1. YGaN2 (Pmc21): HSE06 formation energy -0.97 eV per atom